Computed values

Calculations on H₂SO₄-assisted hydrolysis of the Si–N bond in the silicon nitride cluster model Si(NH₂)₃-N(SiH₃)₂ in aqueous solution (3 further explicit waters, etchant at 1 mol/L, its parts already together, associative path) with PBE0-D3(BJ)/SMD//B3LYP-D4 (remark: this method missed its lab check) yield a G(TS4) − G(separated reactants) for Si-N cleavage at 25 °C of -41.1 kJ/mol.
With r2SCAN+rVV10, we obtain for the reaction AlCH3(g) → AlCH3* (adsorption of a growth species) on H-covered AlN(0001̄) surface (H on three top atoms in four, 1.00 nm² cell) (remark: includes a rearrangement of the surface) a shortest bond from the adsorbed Al to the surface's N of 1.98 Å.